ordered WS$_{0.75}$Se$_{1.25}$ (space group P3m1, trigonal), +0.75% uniaxial strain parallel to [0001] by r²SCAN+rVV10 -> elastic strain energy 0.118 meV/atom, stress along the uniaxial loading direction (positive for tension) 0.334 GPa
ordered Sn$_{0.5}$Si$_{0.5}$O$_{2}$ (space group Cmmm, orthorhombic), +1% (001) biaxial strain by GGA-PBEsol -> elastic strain energy 2.259 meV/atom, average in-plane normal stress (+ tensile, − compressive) 3.964 GPa
ordered Al$_{0.75}$In$_{0.25}$ (space group I4/mmm, tetragonal), -2% (001) biaxial strain by RPBE (remark: doubtful: the k-mesh, or the interpolation on it, may be too coarse) -> elastic strain energy 2.169 meV/atom, average in-plane normal stress (+ tensile, − compressive) -0.379 GPa
ordered Hf$_{0.5}$Zr$_{0.5}$O$_{2}$ (space group P2$_{1}$/m, monoclinic), applied [100]–[010] shear of +6.75% by GGA-PBE -> elastic strain energy 8.807 meV/atom, shear stress τ 3.517 GPa